Calculated properties

We ran transition-state theory on RPBE with PBEsol's prefactor on a single adatom of Ni at a step of type A (square microfacet) on Pt(111) (remark: the same calculation in r2SCAN+rVV10 missed its lab check on barriers) and found that its jump rate per path parallel to the step at its foot, 25 °C is 44 s⁻¹, its jump rate per path parallel to the step at its foot, 100 °C is 7900 s⁻¹, its jump rate per path parallel to the step at its foot, 250 °C is 2.9e+06 s⁻¹ and its jump rate per path parallel to the step at its foot, 400 °C is 7.8e+07 s⁻¹.